Computed values

formula  symmetry  method  remark  ΔE_mix vs. Fm-3m KBr and Fm-3m TlBr [meV/atom]
cubic Br₄KTl₃  Pm-3m  DFT-HSE06  doubtful: it includes the strain energy of another functional's geometry  -3.248